First-principles data

Formula, Case, Method, Remark, "Segregation energy from the film center, negative if favorable [eV per Sc]"
"freestanding (0001)-oriented film of wurtzite AlN (P63mc, 7 cation layers thick)", "2×2 supercell, 3 × (OH⁻ on the +P face, H⁺ on the −P face), 1 Sc_Al per 33 Å² cell in the outermost −P cation layer", PBEsol on r2SCAN+rVV10 geometries, the same calculation in r2SCAN+rVV10 missed its lab check, 0.107
"free-standing (0001) film of hexagonal La2O3, space group P-3m1, 6 cation layers thick", "Miller-indexed on a 3.9 × 3.9 × 6.1 Å cell, 2×2 surface supercell, no adsorbates, 1 Sc replacing La per 53 Å² cell in the first subsurface cation layer", LDA on r2SCAN+rVV10 geometries, the same calculation in r2SCAN+rVV10 missed its lab check, -0.249